First-principles data

HfCr2 (P63/mmc) was studied in r2SCAN+rVV10, where its density of states within about 0.4 eV of the Fermi level equals 0.744 states/eV per atom. CdTiCl6 (C2, monoclinic) was studied in PET-MAD-S 1.6+D3(BJ) (machine-learned potential), where its bulk modulus equals 15 GPa.